Sc2Zr6AsP3 (Amm2) / PET-OMAD-S (machine-learned potential) / lowest ω$_{opt}$(Γ) (< 0 if imaginary) 66.00 1/cm
CdAlAsTe (R3m) / DFT (LDA) / lowest ω$_{opt}$(Γ) (< 0 if imaginary) 39.78 1/cm
Nb$_{3}$CrAl$_{2}$Si$_{2}$ (P3m1) / DFT (r2SCAN) / lowest ω$_{opt}$(Γ) (< 0 if imaginary) 105.0 1/cm
C32H34N2O2Te2 (P-1) / rVV10 / lowest ω$_{opt}$(Γ) (< 0 if imaginary) 32.39 1/cm
Zn$_{2}$GeO$_{4}$ (R-3), -3% uniaxial strain along [0001] / DFT (PBEsol) / lowest ω$_{opt}$(Γ) (< 0 if imaginary) 61.48 1/cm
Co2PtTiSi2 (P-4m2) / PET-OMat-S (machine-learned potential) / lowest ω$_{opt}$(Γ) (< 0 if imaginary) 28.81 1/cm
Hf$_{2}$ZnO (Cmcm) / SevenNet-l3i5 (machine-learned potential) (remark: doubtful: it relaxed to a cell whose proportions differ from the given one's by over 8%) / lowest ω$_{opt}$(Γ) (< 0 if imaginary) 55.74 1/cm
In$_{6}$NP$_{4}$As (P3m1) / GFN1-xTB (tight binding) / lowest ω$_{opt}$(Γ) (< 0 if imaginary) 16.15 1/cm
Hf$_{3}$VNi$_{4}$ (P4/mmm) / DFT (PBEsol) / lowest ω$_{opt}$(Γ) (< 0 if imaginary) 50.27 1/cm
AuBe5-type UNi$_{5}$, +3% biaxial strain in the (001) plane, other dimensions held / DFT (r2SCAN) / lowest ω$_{opt}$(Γ) (< 0 if imaginary) 86.07 1/cm
C$_{14}$H$_{14}$B$_{2}$N$_{2}$O$_{12}$Pt (P-1), at 1.5 GPa / rVV10 / lowest ω$_{opt}$(Γ) (< 0 if imaginary) 41.50 1/cm
CaLaGaSi (Amm2) / hybrid DFT (HSE06) / lowest ω$_{opt}$(Γ) (< 0 if imaginary) 112.6 1/cm